First-principles data

We ran r2SCAN meta-GGA on the point defect Ti_Sc in AlSc (Pm3̄m, #221) and found that its Bader charge of Ti is 0.79 e, its magnetic moment of Ti is 0 μB, its relaxation volume is -7.0 Å³, its shortest Ti-Al distance is 2.84 Å and its shortest Ti-Sc distance is 3.37 Å.